Simulation summary

Within GGA-PBEsol, PtPdSe2S2 (space group P21/c) (under biaxial strain of +1.6% in the (001) plane, other dimensions fixed) (remark: doubtful: the k-points may have missed a band edge, or a crossing of bands) is found to have a me* of 0.83 m0.

Within GFN1-xTB (tight binding), SnSi3C4 (space group P-43m) (+1.6% uniaxial deformation along [111], cell otherwise fixed) is found to have a me* of 0.52 m0.

Within r²SCAN, Na2Hf3Cl8 (space group R3m) (in the Na2Ti3Cl8 lattice) (remark: doubtful) is found to have a me* of 1.32 m0.

Within GGA-PBE, Sc2InAlN4 (space group Pmmm) (-1.5% biaxial strain in the (001) plane) is found to have a me* of 0.27 m0.

CsRbCl2 (space group P4/mmm) was studied in GGA-PBE, where its me* equals 0.37 m0.

SnGe4Si (space group C2) (+1.8% shear strain between [100] and [010]) was studied in GGA-PBEsol (remark: doubtful: the gap is so narrow that the bands may be inverted), where its me* equals 0.07 m0.

greenockite (CdS) (shear strain of +6.75% between the [0001] and [1-100] directions) was studied in PBE+D3, where its me* equals 0.12 m0. In experiments on unstrained CdS (wurtzite, P63mc), the electron mass is 0.205 m_e (single crystal, exciton magneto-absorption).

Within PBEsol+D3, a sheet of Al4TeSe2S (+2% uniaxial strain in its plane, at right angles to a shortest lattice vector) is found to have a me* of 0.46 m0.

A nanosheet of Zr2S3Se was studied in GGA-PBEsol, where its me* equals 0.42 m0.

Within GFN1-xTB (tight binding), W3MoSe8 (space group Imm2) (-1.5% uniaxial deformation along [001]) (remark: doubtful) is found to have a me* of 1.01 m0.

Within LAK, BaSrZr2O6 (space group Pmm2) (-1.5% biaxial strain parallel to (001)) is found to have a me* of 0.76 m0.

GaAl4P5 (space group Imm2) (under 0.5 GPa) was studied in revTPSS (remark: doubtful), where its me* equals 0.32 m0.

CdMnTi2O6 (space group R3) was studied in GGA-PBE, where its me* equals 2.19 m0.

Mg2GeSnN4 (space group Pc) (-1% biaxial strain in the (001) plane) was studied in PBE+D3(BJ), where its me* equals 0.20 m0.

Mg6CdZnO8 (space group C2/m) (+2.25% uniaxial strain along [100], other dimensions held) was studied in GGA-PBE, where its me* equals 0.32 m0.

Within GLLB-SC, antifluorite Li2O (under 1.5 GPa) is found to have a me* of 0.58 m0.

Within r²SCAN, HfSn3O8 (space group P-42m) (under 2 GPa) is found to have a me* of 0.26 m0.

SnZn3O4 (space group P3m1) was studied in DFT-LDA (remark: doubtful: the gap is so narrow that the bands may be inverted), where its me* equals 0.55 m0.

Within r²SCAN, HfTiS4 (space group P-4m2) is found to have a me* of 0.21 m0.

Within GGA-PBEsol, a nanosheet of In5GaTe2Se4 (+1.5% in-plane biaxial strain) is found to have a me* of 0.17 m0.

Within r²SCAN, HfZrTi2O8 (space group C222) (+2% biaxial strain parallel to (100)) (remark: doubtful) is found to have a me* of 0.88 m0.

Within GGA-PBE, KO4Br (space group I41/a) is found to have a me* of 0.86 m0.

ScCuS2 (space group P3m1) was studied in GGA-PBE, where its me* equals 0.78 m0.

ZrSiC2 (space group R3m) (+0.8% uniaxial deformation along [0001]) was studied in GGA-PBEsol, where its me* equals 0.49 m0.

Cu2CdSiSe4 (space group I-4) was studied in GGA-PBEsol, where its me* equals 0.06 m0.

CsBa2PI2 (space group P-6m2) (shear strain of +2.25% between the [0001] and [11-20] directions) was studied in PBE+D3, where its me* equals 0.32 m0.

Within GGA-PBE, high-temperature clinoenstatite (MgSiO3) (under biaxial strain of +1% in the (010) plane, other dimensions fixed) is found to have a me* of 0.41 m0.

Y4AlGaN6 (space group Cm) was studied in LAK, where its me* equals 0.33 m0.

Within GGA-PBEsol, SrPbTi2O6 (space group P4/mmm) (-2% biaxial strain in the (001) plane) (remark: doubtful) is found to have a me* of 0.57 m0.

Within DFT-LDA, Mo2SeTe3 (space group P3m1) (+1.5% biaxial strain in the (0001) plane) is found to have a me* of 0.80 m0.

Within r²SCAN, CsTlCl3 (space group Fm-3m) is found to have a me* of 0.31 m0.

Within GGA-PBE, strontiofluorite (SrF2) (+0.5% biaxial strain parallel to (001)) is found to have a me* of 0.52 m0.